DFT results

CCSD(T)//ωB97X-D3(BJ) run on dissociative (e,2e) reaction of gas-phase WF3Cl2 leading to neutral WF2Cl2 and the F⁺ ion (remark: not checked against measurements) finished: thermochemical onset at 0 K = 22.12 eV
rev-vdW-DF2//r²SCAN+rVV10 run on amorphous HfO2 with 6.7 OH per nm², reaction Hf(NMe2)4 → HfC8H24N4(H)* (in which the surface's O-H bond parts, with what it took from the surface in brackets; Hf(NMe2)4 = tetrakis(dimethylamido)hafnium), 1.19 nm² cell (remark: r2SCAN+rVV10 missed its lab check on barriers; from a constrained structure, not a true saddle; one patch of a glass that a learned potential made) finished: transition-state energy relative to the separated reactants = -1.87 eV